Within r²SCAN ΔSCF on r²SCAN+rVV10 geometries, a surface Si atom (bonded to 3 N, and to F of the adsorbate; 0.4 Å below the adsorbate-free surface's top heavy atom) beside intact adsorbed SF6 on bare β-Si3N4(0001) (coverage 0.67 per nm²) (remark: its lab check passed, but had no case like this; the surface is metastable, as it has a lower form; at best metastable, as a reacted form is lower) is found to have a core-level Si 2p3/2 binding energy (from the vacuum level of the adsorbate-free surface, calibrated to one measured line) of 107.59 eV, a core-level Si 2p3/2 binding-energy shift (relative to the substrate's own line) of 0.78 eV, an initial-state part of the Si 2p3/2 shift (relative to the substrate's own line) of 0.71 eV and a final-state (screening) part of the Si 2p3/2 shift (relative to the substrate's own line) of 0.07 eV.

Within PBEsol ΔSCF on r²SCAN+rVV10 geometries, a surface Si atom (bonded to 3 Si, and to Mo of the adsorbate; 0.2 Å below the adsorbate-free surface's top heavy atom; one of 2 alike) beside reacted MoCl5 (split into Cl3Mo (on Si) and 2 × Cl (on Si)) on bare Si(100) p(2×2) surface with tilted dimers (coverage 0.85 per nm²) (remark: its lab check passed, but had no case like this; other products may be lower) is found to have a core-level Si 2p3/2 binding energy (from the vacuum level of the adsorbate-free surface, calibrated to one measured line) of 104.09 eV and a core-level Si 2p3/2 binding-energy shift (relative to the substrate's own line) of -0.25 eV.